First-principles data

| Crystal | Symmetry | Case | Theory | Remark | Result |
|---|---|---|---|---|---|
| molybdenum germanide (MoGe2) | P6222, No. 180 | (0001) surface, 6.7 Å thick | MACE-MPA-0 (machine-learned potential) | - | surface energy σ 1.16 J/m² |
| In5GaAs2Sb4 | P1, No. 1 | point defect Ga_Sb[0] (site 4 of 4), 36-atom supercell, elemental reference states | DFT-r2SCAN | - | E_f 1.38 eV |
| Rb2MgClBr3(100) surface | Immm, No. 71 | 10.0 Å thick | DFT-HSE06 | - | surface energy σ 0.16 J/m² |
| Mg3La2Zn3 | R3m | (11-20) surface, 10.0 Å film | DFT-r2SCAN | - | surface energy σ 0.94 J/m² |
| barium platinum phosphide (BaPt2P3) | P21/c, No. 14 | point defect Ir_Pt (site 1 of 3), substitution level 1/8 | DFT-r2SCAN | - | energy of substitution 0.79 eV |
| Sr-Ag-In compound Sr2Ag6In | P-3m1, No. 164 | - | DFT-r2SCAN | - | lattice parameter a 6.215 Å; c lattice constant 6.252 Å; crystallographic density D_x 7.440 g/cm³; average distance from each atom to its closest neighbor 2.932 Å; minimum distance between any two atoms 2.815 Å |
| Sc8C2TeSeS2 | C2/m, No. 12 | - | DFT-r2SCAN | - | crystallographic density D_x 3.716 g/cm³; average distance from each atom to its closest neighbor 2.403 Å; lattice parameter a 12.79 Å; cell parameter along the b axis 7.267 Å; c lattice constant 7.639 Å; conventional unit cell angle β 124.5 degrees |
| Sc-Pd-Ga compound ScPdGa | Pnma, No. 62 | (001) surface, 11.2 Å thick | SOGGA | doubtful: it includes the strain energy of another functional's geometry | surface energy σ 2.04 J/m² |
| LiGaSeS | I212121, No. 24 | - | mBJ | - | CBM effective mass 0.43 m₀ |
| Al2TeSe4 | I4/m, No. 87 | - | PET-OMAD-S (machine-learned potential) | - | mean atomic volume 25.0 Å^3/atom |
| Ac4O4Br3Cl | I4mm, No. 107 | - | RS-DDH | - | computed bandgap 6.30 eV |
| L12 TaIr3 | - | point defect Cd_Ta, substitution level 1/8 | r2SCAN+SOC | - | density of states N(E) averaged over approximately E_F ± 0.4 eV 0.498 states/eV per atom |